Q: What does HSE06 on r2SCAN+rVV10 geometries give for polar orthorhombic (Pca21) Hf0.5Zr0.5O2 with Ba on 3.12% of the cation sites and compensating vacancies on 1.56% of the O sites (clamped to the polar phase's (001) plane at -2% biaxial strain, in its own lowest orientation, one quasi-random Zr16Hf15BaO63 cell) (remark: not checked against measurements)?
A: The total energy relative to the ferroelectric orthorhombic (Pca2_1) film is -26.4 meV per formula unit.